At the DFT-r2SCAN level, hexagonal InPdTi in P-62m shows an average DOS within approximately ±0.4 eV of the Fermi level of 0.710 states/eV per atom, a polycrystalline shear modulus in the Voigt-Reuss-Hill approximation of 47.73 GPa, an aggregate Young's modulus Y (VRH) of 127.9 GPa, an elastic constant C11 of 218.2 GPa, an elastic constant C12 of 111.4 GPa and an elastic constant C13 of 107.4 GPa. At the DFT-PBEsol level, hexagonal Ta2CSi in P63/mmc shows an average DOS within approximately ±0.4 eV of the Fermi level of 0.346 states/eV per atom. According to DFT-r2SCAN, monoclinic Sn4AgAuCo2 in C2/m has an average DOS within approximately ±0.4 eV of the Fermi level of 0.580 states/eV per atom, a polycrystalline shear modulus in the Voigt-Reuss-Hill approximation of 42.68 GPa, an aggregate Young's modulus Y (VRH) of 112.7 GPa, a polycrystalline Poisson's ratio ν (Hill average) of 0.320, a polycrystalline P-wave velocity of 4.102 km/s and a speed of sound (shear waves, polycrystal) of 2.109 km/s. At the DFT-HSE06 level, substitutional Ge on the As site (Ge(As)) in tetragonal ordered InP0.5As0.5 in P4/mmm (1 in 8) shows an average DOS within approximately ±0.4 eV of the Fermi level of 0.401 states/eV per atom. According to SCAN, trigonal ordered Ba0.75Sr0.25Mg2 in P3m1 has an average DOS within approximately ±0.4 eV of the Fermi level of 0.766 states/eV per atom. At the DFT-r2SCAN level, tetragonal Cd2Zn4Ru in I4/mmm shows an average DOS within approximately ±0.4 eV of the Fermi level of 0.355 states/eV per atom and a ΔE_mix vs. Fm-3m RuZn6 and Fm-3m RuCd6 of 70.49 meV per atom. According to BEEF-vdW, In substituting for Mg (site 2 of 2) in Ba5CaMg4 in P4/mmm (1 in 16) has an average DOS within approximately ±0.4 eV of the Fermi level of 1.097 states/eV per atom. According to r2SCAN+rVV10, TaMoSi in P-62m has an average DOS within approximately ±0.4 eV of the Fermi level of 0.353 states/eV per atom.